Compound	Symmetry	Case	Functional	Calculated energy band gap [eV]	experimental value
Zr2SiGeO8	Pmmm	-	HSE06@PBE	3.25	-
ScGeBiTe₄	#160	nanosheet, layer number N = 1	HSE06	1.26	-
Cd4Zn4Se3Te5	Pm	-	GLLB-SC	1.20	-
MgCdSSe	#156	-	HSE06@PBE	2.53	-
Li₃Sb (lithium antimonide)	#194	(112̄0) face, d_slab = 11.4 Å	PBE+D3	0.67	Li3Sb (hexagonal, P63/mmc): band gap = 1.0 eV (n-type)
wurtzite magnesium telluride(112̄0)	#186	d_slab = 16.0 Å	HSE06@PBE	3.39	bulk MgTe (β, wurtzite, P63mc): band gap = 3.49 eV (direct)
rock-salt PbSe	Fm-3m	-	HSE06@PBE	0.75	band gap = 0.26 eV (rocksalt, direct)
Sn₂SeTe	#12	-	mBJ	0.00	-
Y₂Se₃ (yttrium(III) selenide)	#166	-	HSE03	2.12	-
palladium cadmium oxide PdCdO₃	#9	-	HSE06	0.00	-
Cs₈N₂BrCl	#216	-	PBEsol	0.00	-
SnO₂ (tin dioxide)	#152	(0001) face, d_slab = 6.3 Å	PBE	1.50	bulk SnO2 (phase not stated): band gap = 3.6 eV (bulk, approximate)
Al₃PSb₂	#44	-	HSE06@PBE	1.49	-
CsO	Immm	-	HSE06@PBE	3.37	-
Na₂Te (sodium telluride)	-	(110)-oriented slab, roughly 8 Å in thickness, outermost Na sites occupied by Li	HSE06@PBE	2.80	-
tin silicide SnSi₂	#139	(100) face, d_slab = 8.3 Å	PBEsol	0.00	-